substitutional Ti on an In site with added H near the amorphous HfO2/amorphous In2O3 interface, 3.0 Å deep in a-In2O3, measured from interface 1 | HSE06 (remark: one site in one model; the glass itself may hold the carrier; this method missed its lab check) | defect level (+4/+2) above E_V of a-In2O3: 1.30 eV